Computed values

AM05 predicts that tetragonal GeP4Si2Sn (I-4) has a calculated energy gap of 0.00 eV. DFT-r2SCAN gives cubic Al3GaN4 (P-43m) (-1% biaxial strain in the (001) plane) a volume of 10.6 A^3/atom. DFT-PBEsol gives In2GaAlO6 (R3) a C33 of 275.4 GPa, a C44 of 74.91 GPa, a Hill-averaged Poisson ratio of 0.315, a longitudinal sound velocity vl (polycrystalline) of 6.868 km s⁻¹, an isotropic aggregate VS of 3.572 km s⁻¹ and a θD from the mean sound velocity of 537.3 K. DFT-r2SCAN gives NbMoS3Se (P3m1) (at 4.5 GPa) a near-Fermi-level density of states (DOS, window half-width ≈ 0.2 eV) of 0.423 states/eV per atom. DFT-PBE gives a nanosheet of Ge2SSe3 (remark: doubtful) a near-Fermi-level density of states (DOS, window half-width ≈ 0.2 eV) of 0.176 states/eV per atom. DFT-r2SCAN gives monoclinic Ba3O15Ti4V2 (C2) a largest local spin magnetic moment μ_spin of 1.000 μB. DFT (LDA) gives tetragonal BaO4VZn (I4mm) (at 5 GPa) a unit-cell edge length a of 3.732 Å, a unit-cell parameter c of 12.88 Å, a density of 5.883 g cm⁻³, an average nearest-neighbor distance of 1.992 Å, a shortest bond length from Zn to its first coordination sphere of 2.238 Å and a d_max from Zn to its first coordination shell of 2.238 Å. DFT-PBE gives monoclinic InN2Sc (Cm) a CBM effective mass of 0.49 m0. PET-OMat-S (machine-learned potential) predicts that cubic Mg4Se3Te (P-43m) has a volume of 28.7 A^3/atom. DFT-PBE gives SnSiC2 (P-4m2) an εs of 12.5. optB88-vdW gives monoclinic In3N7Sc4 (C2/m) (-1% uniaxial strain along [010]) a calculated smallest direct gap of 1.753 eV. DFT-PBE predicts that ZrO2 (Pbcn) has a calculated energy gap of 4.23 eV. As measured, ZrO2 (phase not stated) has a band gap of 5.6 eV (nominal reported gap). MACE-MPA-0 (machine-learned potential) gives cubic AlMoOs2 (Fm-3m) a min. optical phonon freq. at Γ (imag. as negative) of 59.03 cm-1. RPBE predicts that hexagonal C2Nb3 (P63/mmc) has a near-Fermi-level density of states (DOS, window half-width ≈ 0.2 eV) of 0.651 states/eV per atom. DFT-r2SCAN gives Ge3Sb2S3Te3 (Cm) (+1.5% biaxial strain in the (100) plane) an E_strain of 2.204 meV atom⁻¹ and a mean in-plane normal stress in the tension-positive convention of 0.857 GPa. DFT-PBE gives rhombohedral Ag2NbO6Ta (R3) a unit-cell edge length a of 5.570 Å, a unit-cell parameter c of 13.98 Å, a density of 7.766 g cm⁻³, an average nearest-neighbor distance of 2.033 Å, a shortest bond length from O to its first coordination sphere of 1.925 Å and a d_max from O to its first coordination shell of 2.110 Å. DFT-PBEsol predicts that cubic CdCl8Li6 (Fm-3m) (on the lattice of Li6MgCl8) has a calculated energy gap of 4.14 eV. r2SCAN+rVV10 gives tetragonal O6Sn5Zn (P4mm) a calculated smallest direct gap of 1.433 eV. DFT-PBEsol gives rhombohedral Al4As3Sb (R3m) a C13 of 35.26 GPa, a C33 of 130.3 GPa, a C44 of 31.39 GPa, a Hill-averaged Poisson ratio of 0.270, an empirically predicted hardness HV of 5.429 GPa and a longitudinal sound velocity vl (polycrystalline) of 5.437 km s⁻¹. DFT-PBEsol predicts that cubic Cl6CsGeNa (F-43m) (+0.8% biaxial strain in the (110) plane) has an E_strain of 0.005 meV atom⁻¹ and a mean in-plane normal stress in the tension-positive convention of 0.218 GPa. AM05 predicts that B2 NiAl (Pm-3m) (+4.5% shear strain between [110] and [001]) has a near-Fermi-level density of states (DOS, window half-width ≈ 0.2 eV) of 0.408 states/eV per atom, a mean magnitude of the group velocity on the Fermi surface of 7.354 10⁵ m/s, an E_strain of 9.648 meV atom⁻¹ and a τ of 5.879 GPa. DFT-PBEsol predicts that trigonal CCrHf (P3m1) (on the lattice of HfMoC) has an ωp ∥ c of 2.629 eV, a (ρλ)_avg over directions of 11.49 10⁻¹⁶ Ω m², a bulk resistivity × MFP, basal plane of 10.15 10⁻¹⁶ Ω m² and a ρλ figure of merit for c-axis transport of 15.61 10⁻¹⁶ Ω m². MACE-MPA-0+D3(BJ) (machine-learned potential) predicts that trigonal CdO2Zn (P3m1) (+1% biaxial strain in the (0001) plane) has an E_strain of 1.259 meV atom⁻¹ and a mean in-plane normal stress in the tension-positive convention of 1.403 GPa. PET-OMat-S (machine-learned potential) gives orthorhombic CoHf2Pt3Si4 (C222) a min. optical phonon freq. at Γ (imag. as negative) of 35.28 cm-1.